{"compound": "SnGe9", "space_group": "Cm", "system": "neutral Ge vacancy (V_{Ge}) (site 8 of 9), supercell size: 30 atoms, chemical potential limit: Sn-rich", "method": "r²SCAN", "defect formation energy [eV]": 2.80}
{"compound": "zinc-blende indium arsenide", "system": "neutral As vacancy (V_{As}), supercell size: 32 atoms, chemical potential limit: In-rich", "method": "r²SCAN", "defect formation energy [eV]": 2.33}
{"compound": "α-cristobalite silica", "system": "neutral O self-interstitial (O_{i}), supercell size: 24 atoms, chemical potential limit: Si-rich", "method": "GGA-PBEsol", "remark": "doubtful", "defect formation energy [eV]": 6.10}
{"compound": "Mo2SSe3", "space_group": "P3m1", "system": "neutral Se vacancy (V_{Se}) (site 2 of 3), relative to the pure elements, supercell of 24 atoms", "method": "MACE-MPA-0+D3(BJ) (machine-learned potential)", "defect formation energy [eV]": 2.83}